Simulation summary

transition-state theory on rev-vdW-DF2//r2SCAN+rVV10 predicts that the etch step *MoO2Cl + *Cl → MoO2Cl2(g) (the Mo is an adatom, and takes Cl from the terrace) on Mo(110) + 0.9 Cl nm⁻² (terrace) (surface area of 1.12 nm² per cell) (remark: not checked against measurements; a higher saddle may lie on the way; the products lie above the transition state) has a lg(k/s⁻¹) for passage over the barrier at 25 °C of 1.8, a lg(k/s⁻¹) for passage over the barrier at 250 °C of 6.6 and a lg(k/s⁻¹) for passage over the barrier at 600 °C of 9.1.
HSE06-D3(BJ)//r2SCAN+rVV10 predicts that the reaction In(CH3)3(g) + H* → In(CH3)2* + CH4(g) (exchange with a surface group; the molecule's C atom bonds to the surface group's H atom, and the rest of the molecule stays on the surface) at a surface P atom on H-passivated In0.5Ga0.5P(001) with a 2×2 reconstruction (a single H on every dimer, surface cell of 1.28 nm²) (remark: not checked against measurements; one random arrangement of the alloy) has an activation barrier from the adsorbed state of 0.86 eV, a relative energy of the transition state (zero = separated reactants) of -0.36 eV, a reverse reaction barrier relative to the adsorbed product state of 1.34 eV and an overall activation energy, largest rise from any state to a later one, with desorption included of 0.86 eV.
RPBE//rev-vdW-DF2 gives SiF4 on the Si-terminated (021) facet of TiSi2 in the C49 structure (axis convention a < c < b) (remark: the same calculation in rev-vdW-DF2 missed its lab check) a binding energy to the surface (negative if bound) of 0.06 eV and a formation energy referenced to gas-phase HF, SiH4 and H2 of -4.57 eV.
PBEsol on HSE06 geometries predicts that P on Ga's site in zinc-blende GaAs (F-43m) (charge +1, spin 1/2, about C3v symmetry, nucleus: As with 4 Ga at 2.45 Å, 7.99 Å from the atom with the most spin, mean of 6 alike) has a Voronoi atomic spin population ρ of 0.004 electrons.